DFT results

## InGaZnO4 (amorphous), H atom (neighbours In at 1.80 Å (which has 4 O), In at 2.30 Å (5 O); nearest O at 2.65 and 2.77 Å) at an O vacancy holding one H (charge 0; as H on metal; the missing O was bonded to 3 In; nearest metals In at 2.0 Å, In at 2.2 Å, In at 2.3 Å, Zn at 3.1 Å and In at 3.1 Å)
HSE06 on r2SCAN geometries results
remark: a learned potential made the glass; the structure isn't a minimum in HSE06; it may ionize in a larger cell; this form is never the stable one in HSE06
s-orbital spin population in the atom's PAW sphere: 0.018 electrons

## amorphous ternary oxide containing gallium and zinc in a mole ratio of 5 to 1, Ga atom (neighbours O at 1.82, 1.83 and 1.84 Å; nearest metal Ga at 2.80 Å; 1.68 Å from the defect) at an O vacancy with one H 2.5 Å away (charge 0; as H on metal; the missing O was bonded to 2 Ga and 1 Zn; the metals nearest to the vacant site are Ga at 1.7 Å, Ga at 1.8 Å, Zn at 2.4 Å, Ga at 2.9 Å and Ga at 3.1 Å)
r2SCAN meta-GGA results
remark: a learned potential made the glass; this form is never the stable one in HSE06
s-orbital spin population in the atom's PAW sphere: 0.029 electrons
spin-up minus spin-down p occupancy of the atom's PAW sphere: 0.069 electrons
d-projected spin population within the atomic PAW sphere: 0.021 electrons